## YLaAl₄ in F-43m, no. 216, cell parameters taken from YScAl₄
SOGGA results
wavenumber of the lowest-lying optical phonon at the Brillouin zone centre (negative if imaginary): 150.0 cm-1

## TiIrCoAl in F-43m, no. 216, under an applied pressure of 4 GPa
DFT-PBEsol results
wavenumber of the lowest-lying optical phonon at the Brillouin zone centre (negative if imaginary): 194.0 cm-1

## Fe₂NiGa in F-43m, no. 216
DFT (LDA) results
wavenumber of the lowest-lying optical phonon at the Brillouin zone centre (negative if imaginary): 217.1 cm-1

## MgSc₂Hf in P4/mmm, no. 123
vdW-DF3-opt2 results
wavenumber of the lowest-lying optical phonon at the Brillouin zone centre (negative if imaginary): 125.7 cm-1

## Cu3Au-type TiIr₃, (111) plane strained biaxially by +2%
MACE-MPA-0 (machine-learned potential) results
wavenumber of the lowest-lying optical phonon at the Brillouin zone centre (negative if imaginary): 107.0 cm-1

## Hf₂TiPt₉ in P-3m1, no. 164, ε_biax = -2.25% in the (0001) plane, all other strains zero
PET-OMAD-S (machine-learned potential) results
wavenumber of the lowest-lying optical phonon at the Brillouin zone centre (negative if imaginary): 82.91 cm-1

## Heusler Co₂MnGa in Fm-3m, no. 225, (111) plane strained biaxially by +2%
PET-OMat-S (machine-learned potential) results
wavenumber of the lowest-lying optical phonon at the Brillouin zone centre (negative if imaginary): 203.5 cm-1

## Hf3Rh6Zn2Ga in Immm, at 10 GPa
PET-OMAD-S (machine-learned potential) results
wavenumber of the lowest-lying optical phonon at the Brillouin zone centre (negative if imaginary): 85.61 cm-1